Calculated properties

Crystal	Case	Method	Remark	Result
amorphous Al2O3 with 7.2 F per nm²	F atom (bonded to C; one of 2 alike) of intact adsorbed CHF3, coverage 0.90 per nm²	r2SCAN on r2SCAN+rVV10 geometries	one small patch, and a learned potential made the glass; the surface is metastable, as it has a lower form	F Bader charge (ground state) -0.65 e; Bader charge of F with the core hole (hole charge included) 0.09 e; Bader electrons gained by the adsorbate upon core-hole creation (overestimates the charge transfer) 0.06
P42/nmc-phase HfO2 with 3.12% Gd and 3.12% Sc cation substitution, compensated by vacancies on 1.56% of the O sites	0 GPa, Hf30GdScO63 quasirandom supercell, single configuration	r2SCAN+rVV10	the tetragonal cell is distorted, and is tetragonal only on average	cell volume divided by the number of cation sites 33.26 Å3
12.5 cat% Y-doped polar orthorhombic ZrO2 (Pca21) with charge-compensating vacancies on 3.12% of the oxygen sites and dopants sequentially filling neighboring cation layers perpendicular to the c axis	Zr28Y4O62 supercell, zero stress	r2SCAN	not checked against measurements; the polar phase is strongly distorted	Hill bulk modulus, BH 196 GPa; Hill-averaged shear modulus 85 GPa
4.5×10²⁰ cm⁻³ B-doped SiC (polytype 3C, F-43m, C-site dopant fraction 0.926%)	neutral dopants in a periodic supercell, undoped r2SCAN lattice parameters, without SOC	LAK on r2SCAN geometries	not checked against measurements; its carriers are neither clearly free nor bound; the valence band edge is ill-defined	doping-induced valence-band-edge shift ΔEv for the lowest split component (minority spin) -0.128 eV; spectral weight of the lowest-energy component of the split valence band maximum in the minority-spin channel 50 %; doping-induced shift of the second-lowest level of the split valence band edge (minority spin) 0.235 eV; VBM spectral weight in the second lowest of its split levels (minority spin) 48 %